{"compound": "CaInAlSe₄", "space_group": "I4̄, No. 82", "method": "mTASK", "remark": "doubtful", "hole conductivity effective mass (directional harmonic mean) [m_0]": 1.666}
{"compound": "HfBC", "space_group": "P6₃/mmc, No. 194", "method": "rev-vdW-DF2", "D(E) averaged from about 0.2 eV below to about 0.2 eV above EF [states/eV per atom]": 0.365}
{"compound": "Cd₄Zn₃S₆Se", "space_group": "R3m, No. 160", "method": "Stillinger-Weber (force field)", "elastic tensor component C44 [GPa]": 33.34, "Poisson's ratio νH in the Hill approximation": 0.281, "polycrystalline longitudinal elastic wave velocity vl [km s⁻¹]": 5.119, "transverse acoustic velocity vT in polycrystalline form [km s⁻¹]": 2.824, "θD from the mean sound velocity [K]": 329.9}
{"compound": "diarsenic trisulfide (As₂S₃)", "space_group": "Pnma, No. 62", "method": "DSH", "theoretical electronic band gap [eV]": 1.76, "experiment": "As2S3 (amorphous): optical gap = 2.41 eV (295 K, Tauc plot)"}
{"compound": "In₄S₃SeTe₂", "space_group": "R3m, No. 160", "system": "lattice parameters set to Sb₄S₃SeTe₂ values", "method": "r²SCAN+D3(BJ)", "D(E) averaged from about 0.2 eV below to about 0.2 eV above EF [states/eV per atom]": 0.137}
{"compound": "Rb2VCl3F", "space_group": "Immm", "method": "GGA-PBEsol", "remark": "not the ground state; without LO-TO splitting", "highest phonon wavenumber at q = 0 (without LO–TO splitting) [1/cm]": 340}
{"compound": "TiHf₂Ga", "space_group": "P4/mmm, No. 123", "method": "r²SCAN-L", "enthalpy of formation [eV atom⁻¹]": -0.23}
{"compound": "SrMnIrAs₂", "space_group": "F222, No. 22", "method": "GGA-PBEsol", "D(E) averaged from about 0.4 eV below to about 0.4 eV above EF [states/eV per atom]": 0.536, "shear modulus (VRH average) [GPa]": 32.30, "aggregate Young's modulus Y (VRH) [GPa]": 86.04, "ω_max(Γ) of the simulation cell [1/cm]": 272.9, "max. atomic spin moment ms [μ_B]": 2.425, "Poisson's ratio νH in the Hill approximation": 0.332}
{"compound": "MgZr₂Rh", "space_group": "P4mm, No. 99", "method": "HSE", "remark": "without LO-TO splitting", "highest phonon wavenumber at q = 0 (without LO–TO splitting) [1/cm]": 285}
{"compound": "Hf₃TiSe₅Te₃", "space_group": "P3m1, No. 156", "system": "4 GPa", "method": "PBEsol+DMFT", "max. long-lived d moment (PM state) [μ_B]": 0.099, "maximum instantaneous local moment of a d shell [μ_B]": 1.508, "quasiparticle mass enhancement": 1.064}
{"compound": "MgPdCuGe", "space_group": "F4̄3m, No. 216", "method": "GAM", "elastic tensor component C44 [GPa]": 77.34, "Poisson's ratio νH in the Hill approximation": 0.293}
{"compound": "In₂Al₃As₂Sb₃", "space_group": "R3m, No. 160", "method": "LC-ωPBE", "theoretical electronic band gap [eV]": 4.70}